1. RbNaTeI6 in #149: PET-MAD-S 1.6 (machine-learned potential) (remark: doubtful: it relaxed to a cell whose proportions differ from the given one's by over 8%) shear modulus (Hill average) 4.31 GPa, Young's modulus (Hill average) 11.17 GPa, elastic constant C11 14.89 GPa, elastic constant C12 6.46 GPa, elastic constant C13 6.76 GPa, elastic constant C33 12.47 GPa
2. TaMnTe4 in P2/m: r²SCAN+rVV10 formation energy -0.4 eV per atom
3. Mn6InGaC2 in #225: PET-OMat-S (machine-learned potential) (remark: without LO-TO splitting) highest zone-center phonon frequency 650 cm⁻¹
4. La3AsS2 in #71: PBEsol formation energy -2.0 eV per atom